DFT results

Pca2_1 Hf0.5Zr0.5O2 (001) slab in vacuum (6 cation layers), polarization along c, alternating Hf and Zr planes, 1×2 surface cell, 2 × (OH⁻ on +P, H⁺ on −P), 2 In on Hf sites and 1 O vacancy per 53 Å² cell, dopants in the surface cation layer on the +P side | r2SCAN on r2SCAN+rVV10 geometries (remark: not checked against measurements; includes a lasting rearrangement of the host) | In solution energy with bixbyite In2O3 as the In source and monoclinic HfO2 as the sink: 0.007 eV per In
a free-standing (10-10) film of 6 cation layers cut from wurtzite (P63mc) ZnO, 2×1 cell, bare, doped with 1 In for Zn and 1 N for O per 34 Å² cell, dopants in the middle layers | LDA on r2SCAN+rVV10 geometries (remark: not checked against measurements) | solution energy (taking up bixbyite In2O3 and NH3 and giving off wurtzite ZnO and H2O): 1.996 eV per In | abs. change in face-to-face E_vac offset (doped vs. undoped): 0.01 eV
a free-standing (100) film of 6 cation layers cut from β (C2/m) Ga2O3, indexed on a 12.2 × 3.0 × 5.8 Å cell, 2×1 cell, bare, doped with 1 In for Ga per 35 Å² cell, dopants in the outermost cation layer | r2SCAN on r2SCAN+rVV10 geometries (remark: not checked against measurements) | solution energy (taking up bixbyite In2O3 and giving off β-Ga2O3): -0.045 eV per In | Δ(E_vac,near − E_vac,far) on doping (faces near to and far from the dopants): -0.27 eV
a free-standing (001) film of 6 cation layers cut from monoclinic (P21/c) HfO2, 2×1 cell, bare, doped with 2 In for Hf and 1 O vacancy per 53 Å² cell, dopants in the outermost cation layer | r2SCAN on r2SCAN+rVV10 geometries (remark: not checked against measurements) | In solution energy with bixbyite In2O3 as the In source and monoclinic HfO2 as the sink: 0.033 eV per In | Δ(E_vac,near − E_vac,far) on doping (faces near to and far from the dopants): -0.08 eV